a-InGaZnO₄ at a low density of 4.75 g/cm³, O atom (neighbours Zn at 2.00 Å (which has 4 O), In at 2.03 Å (6 O), In at 2.09 Å (5 O); 3.78 Å from the defect) at an O vacancy (charge 0; the missing O was bonded to 3 In; nearest metals In at 1.9 Å, In at 2.1 Å, In at 2.4 Å, Ga at 3.3 Å and Ga at 3.6 Å) by HSE06 ΔSCF on r²SCAN geometries (remark: not checked against measurements; a learned potential made the glass) -> O 1s binding energy relative to the average for oxygen in the defect-free film -0.97 eV